DFT results

[DFT-HSE06] Al₅Ga₃N₇P (P3m1), +1.5% shear strain between [1-100] and [0001]: density of electronic states g(E) within roughly 0.4 eV on either side of the Fermi level = 0.043 states/eV per atom
[OFR2] BiAu₄Hf₄Sb₃ (Fmm2): density of electronic states g(E) within roughly 0.4 eV on either side of the Fermi level = 0.482 states/eV per atom
[MS-PBEl] Al₂Sr₄C (I4₁/amd): density of electronic states g(E) within roughly 0.4 eV on either side of the Fermi level = 0.867 states/eV per atom
[AM05] Sn₂MoZrS₈ (C2/m): density of electronic states g(E) within roughly 0.4 eV on either side of the Fermi level = 0.460 states/eV per atom
[DFT-r2SCAN] ordered Sn₀.₅Si₃Ge₂.₅C (R3m), at 4.5 GPa: density of electronic states g(E) within roughly 0.4 eV on either side of the Fermi level = 0.062 states/eV per atom
[BEEF-vdW] ZnCu₂Mn (P4/mmm): density of electronic states g(E) within roughly 0.4 eV on either side of the Fermi level = 0.618 states/eV per atom, highest spin moment of any atom = 3.224 μ_B
[DFT-r2SCAN] In4HgTe3 (Cmmm): density of electronic states g(E) within roughly 0.4 eV on either side of the Fermi level = 0.380 states/eV per atom
[DFT-PBEsol] Ag3VSe4 (Imm2): density of electronic states g(E) within roughly 0.4 eV on either side of the Fermi level = 0.330 states/eV per atom, electron spin polarization in an energy window around EF = -6.35 %, highest spin moment of any atom = 0.551 μ_B, relative energy vs. P-43m ordering = 91.89 meV/atom
[DFT-HSE06] In₂Co (Fddd), +0.75% uniaxial strain along [001]: density of electronic states g(E) within roughly 0.4 eV on either side of the Fermi level = 0.443 states/eV per atom, strain-induced change in total energy = 0.491 meV/atom, uniaxial stress (tension positive) = 1.155 GPa
[PBEsol+D3(BJ)] C₁₀H₆Br₂AgI₄N₂ (P-1) (remark: doubtful: a missing or small moment may come from starting with too little spin, or none): density of electronic states g(E) within roughly 0.4 eV on either side of the Fermi level = 0.114 states/eV per atom
[SG4] Ag2Al (Pnma): density of electronic states g(E) within roughly 0.4 eV on either side of the Fermi level = 0.253 states/eV per atom
[DFT-r2SCAN] MnPt2Pd8 (C2/m), no spin: density of electronic states g(E) within roughly 0.4 eV on either side of the Fermi level = 1.558 states/eV per atom, energy referenced to the solution from a ferromagnetic initial guess = 2845 meV per Mn atom
[DFT-r2SCAN] TiMoHfO9 (P4mm), on the lattice of TiMoIrO9: density of electronic states g(E) within roughly 0.4 eV on either side of the Fermi level = 0.307 states/eV per atom, electron spin polarization in an energy window around EF = -82.86 %, highest spin moment of any atom = 1.303 μ_B
[optB88-vdW] Ga₃Hf₅ (P6₃/mcm): density of electronic states g(E) within roughly 0.4 eV on either side of the Fermi level = 0.736 states/eV per atom
[EV93] Ti3Ru4Ge4 (Immm): density of electronic states g(E) within roughly 0.4 eV on either side of the Fermi level = 0.803 states/eV per atom
[DFT-r2SCAN] W₂TaSiGe (Pmc2₁), on the lattice of TaNb2SiGe: density of electronic states g(E) within roughly 0.4 eV on either side of the Fermi level = 0.585 states/eV per atom